compound, space group, system, functional, remark, "electron capture barrier Eb (classical, CCD, initial charge state q = +3) [eV]"
4H-SiC, #186, "complex of interstitial C and P substituting for C, cubic-like C lattice site (k), N↑ − N↓ = 0 at charge +3 and 1 at charge +2 (moments in μB), local-minimum but not lowest-energy structure at charge +3", r2SCAN, "it has rearranged away from the named sites; the pair isn't bound at some charges; the carrier changes its orbital on the way; one vibration describes it poorly; one charge would lose its carrier to a band; from an extrapolated curve; such barriers missed their lab check, and real ones can be far lower", 2.30